Simulation summary

Q: What does PBEsol give for diffusion of the Co vacancy along the coincidence interface of B20 CoSi(001) with N-terminated TiN(111) (6:15 lattice match, 0° rotation, strains of 1.5% and -2.4% in TiN) (remark: the same calculation in r2SCAN missed its lab check; an idealized interface; not relaxed in its magnetic state; the saddle's electronic state is unsure; the interface was relaxed in a higher electronic state)?
A: The lowest activation energy for migration along the boundary minus that in the bulk is -1.27 eV and the migration barrier in the easiest direction minus the bulk's, plus the segregation energy is -2.09 eV.

Q: What does r2SCAN give for diffusion of the Ti self-interstitial along the coincidence interface of C54 TiSi2(001) with bcc Ta(110) (matched at 6:15 surface cells, rotated by 10.7°, Ta strained by 1.6% and 0.2%, with a the shortest axis and c the longest) (remark: this method missed its lab check; an idealized interface; a path might leave an antisite behind)?
A: The lowest activation energy for migration along the boundary minus that in the bulk is 1.61 eV and the migration barrier in the easiest direction minus the bulk's, plus the segregation energy is -1.54 eV.

Task: estimate the r2SCAN result for diffusion of the Co self-interstitial along the Σ3 (112)[1-10] symmetric tilt grain boundary in fluorite CoSi2 (remark: not checked against measurements; a path might leave an antisite behind; not relaxed in its magnetic state).
Answer: lowest activation energy for migration along the boundary minus that in the bulk -0.86 eV and migration barrier in the easiest direction minus the bulk's, plus the segregation energy -1.13 eV

Q: What does PBEsol give for diffusion of the Si self-interstitial along the (111) twin boundary in MnP-type NiSi (remark: not checked against measurements; the defect's lowest form includes an antisite, and might come apart)?
A: The lowest activation energy for migration along the boundary minus that in the bulk is 0.55 eV and the migration barrier in the easiest direction minus the bulk's, plus the segregation energy is -1.49 eV.

Q: What does RPBE give for diffusion of the Si self-interstitial along the coincidence interface of Si-terminated NiSi2(111) with Si-terminated 3C-SiC(111) (9:13 lattice match, 13.9° rotation, strains of 2.9% and 2.9% in SiC) (remark: the same calculation in r2SCAN missed its lab check; an idealized interface; a path might leave an antisite behind; the defect's lowest form includes an antisite, and might come apart)?
A: The lowest activation energy for migration along the boundary minus that in the bulk is 0.73 eV and the migration barrier in the easiest direction minus the bulk's, plus the segregation energy is -1.72 eV.

Task: estimate the HSE06 result for diffusion of the Al interstitial or interstitialcy along the Σ7 (321)[-111] symmetric tilt grain boundary in diamond-cubic Si (q = +1) (remark: not checked against measurements; no finite-size charge correction; not relaxed in its magnetic state).
Answer: lowest activation energy for migration along the boundary minus that in the bulk -0.36 eV

Q: What does RPBE give for diffusion of the Al self-interstitial along the Σ5 (310)[001] symmetric tilt grain boundary in CsCl-type NiAl (remark: not checked against measurements; a path might leave an antisite behind; may depend on the cell's width; the defect's lowest form includes an antisite, and might come apart)?
A: The lowest activation energy for migration along the boundary minus that in the bulk is 0.75 eV and the migration barrier in the easiest direction minus the bulk's, plus the segregation energy is -3.31 eV.

Q: What does r2SCAN give for diffusion of the Co vacancy along the coincidence interface of B20 CoSi(001) with Ta-terminated WC-type TaN(0001) (8:21 lattice match, 0° rotation, strains of -0.5% and -1.5% in TaN) (remark: this method missed its lab check; an idealized interface; the host has moments that may be an artifact; not relaxed in its magnetic state; the saddle's electronic state is unsure; the interface was relaxed in a higher electronic state)?
A: The lowest activation energy for migration along the boundary minus that in the bulk is -0.60 eV and the migration barrier in the easiest direction minus the bulk's, plus the segregation energy is -0.98 eV.

Q: What does r2SCAN give for diffusion of the Ni self-interstitial along the metastable form of the coincidence interface of Si-terminated NiSi2(111) with N-terminated TiN(111) (7:12 lattice match, 10.9° rotation, strains of -2.8% and -2.8% in TiN) (remark: this method missed its lab check; an idealized interface; the defect's lowest form includes an antisite, and might come apart; a path might leave an antisite behind; the clean interface may be only metastable)?
A: The lowest activation energy for migration along the boundary minus that in the bulk is 0.21 eV and the migration barrier in the easiest direction minus the bulk's, plus the segregation energy is -1.84 eV.

Q: What does r2SCAN give for diffusion of the W self-interstitial along the coincidence interface of tetragonal WSi2(110) with N-terminated TiN(111) (4:9 lattice match, 0.2° rotation, strains of 1.2% and 0.4% in TiN) (remark: this method missed its lab check; an idealized interface; a path might leave an antisite behind)?
A: The lowest activation energy for migration along the boundary minus that in the bulk is 0.87 eV and the migration barrier in the easiest direction minus the bulk's, plus the segregation energy is -7.92 eV.